DFT results

Q: What does GGA-PBEsol give for TaNb2W4Cr [R-3m, #166]?
A: The density of states within about 0.2 eV of the Fermi level is 0.537 states/eV per atom, the shear modulus (Hill average) is 104.5 GPa, the Young's modulus (Hill average) is 276.5 GPa, the elastic constant C11 is 390.2 GPa, the elastic constant C12 is 190.5 GPa and the elastic constant C13 is 198.3 GPa.